{"compound": "an O vacancy with added N near the interface of amorphous Al2O3 on amorphous InGaZnO4", "system": "0.4 Å into the amorphous Al2O3 from interface 2", "method": "TASK", "remark": "one site in one model; a metastable level in HSE06; the glass itself may hold the carrier; includes a wider rearrangement of the stack; the same calculation in HSE06 missed its lab check", "transition level above valence band of amorphous InGaZnO4 (+3/+2) [eV]": 0.92, "transition level above valence band of amorphous InGaZnO4 (+2/+1) [eV]": 0.48}
{"compound": "oxygen-vacancy–fluorine complex near the interface of an amorphous SiO2 film on amorphous InGaZnO4", "system": "a-SiO2 side of interface 2, d = 0.1 Å", "method": "DFT (r2SCAN)", "remark": "one site in one model; one charge is only metastable; the glass itself may hold the carrier; the same calculation in HSE06 missed its lab check", "transition level above valence band of amorphous InGaZnO4 (+1/0) [eV]": 2.36, "transition level above valence band of amorphous InGaZnO4 (+1/-1) [eV]": 1.93}